formula	space group	system	functional	remark	energy of substitution [eV]
monoclinic Ra2CaBi2	Cc	Cs substituting for Ra (5-fold site), 1/12 substitution	PBEsol	-	1.50
orthorhombic InGaAl2P4	Amm2	Pb substituting for In, 1/4 substitution	PBEsol	-	1.69
LaRuSi2	P21/m	Au substituting for Ru, 1 in 8	HSE06	-	1.20
hexagonal TiCu2Al	P63/mmc	Pt substituting for Cu, 1/16 substitution	PBEsol	-	-1.44
cubic Laves phase TaCo2	-	Al substituting for Co, 1/16 substitution	r²SCAN	-	-0.68
orthorhombic ScHfZr2	Pnma	Ta substituting for Zr (site 2 of 2), 1/16 substitution	PET-OMat-S (machine-learned potential)	-	0.56
monoclinic Ti8Nb2CrSb5	C2	Bi substituting for Sb (next to 2 Nb and 8 Ti), 1/10 substitution	PBEsol	-	1.01
GaAlP2	C2	In substituting for Al (site 2 of 3), 1 in 9	HSE06	doubtful: it includes the strain energy of another functional's geometry	0.96
CuGa2AsSe2	I-4m2	Cl substituting for Se, 1 in 10	PBEsol	-	0.75
rhombohedral In2TeSe	R-3m	S substituting for Se, 1/7 substitution	PBEsol	-	0.08
rhombohedral double perovskite Ba2BiTaO6	-	Mo substituting for Bi, 1/4 substitution	HSE06	doubtful: it includes the strain energy of another functional's geometry	-1.61
stannite-type Cu2CdSnTe4	-	Na substituting for Cu, 1/8 substitution	MACE-MPA-0+D3(BJ) (machine-learned potential)	-	-0.88
tetragonal Pd6CuSn2	P42/mnm	Ni substituting for Pd (13-fold site), 1/24 substitution	HSE06	doubtful: it includes the strain energy of another functional's geometry	0.96
Au	-	substitutional Nb dopant, 1/27 substitution	PBEsol	doubtful	0.41
CaGeO3 perovskite	Pnma	Te substituting for Ca, 1 in 8	TM	doubtful: it includes the strain energy of another functional's geometry	7.87
Sr2AlNbO6	Fm-3m	Hf substituting for Nb, 1 in 4	PET-OMat-S+D3(BJ) (machine-learned potential)	-	-1.21